The reaction P-O + NH3 → P-NH2 + H-O of one molecule with one P-O bond in phosphosilicate glass with one P to eight Si (modelled as Si32P4O74) (at one 1.59 Å bond picked for a low transition state, with the attacked P bonded to 4 O, and the leaving O to 2 P at an angle of 132° to the bond, at the transition state) was studied in r²SCAN+rVV10 (remark: the glass is a bond-switching model; the highest of 2 saddles; a higher saddle may lie on the way), where its P–O distance for the scissile bond (attacked to departing atom) equals 2.15 Å, its d(P–N) between the attacked atom and the N from the molecule equals 1.82 Å, its separation between the incoming molecule's N and the transferred H equals 1.03 Å and its distance between the leaving O and the transferred H equals 2.28 Å. Within r²SCAN+rVV10, the reaction P-O + H2 → P-H + H-O of one molecule with one P-O bond in borophosphosilicate glass (Si28B6P4O75, B:P:Si = 3:2:14) (at one 1.56 Å bond picked for a low transition state, with the attacked P bonded to 4 O, and the leaving O to 1 P and 1 Si at an angle of 152° to the bond, in the product) (remark: the glass is a bond-switching model; other bonds change too) is found to have a P–O distance for the scissile bond (attacked to departing atom) of 3.38 Å, a distance between the attacked P and the attacking H of the molecule of 1.39 Å, a distance of the transferred hydrogen from the incoming molecule's attacking hydrogen of 3.88 Å and a distance between the leaving O and the transferred H of 0.97 Å.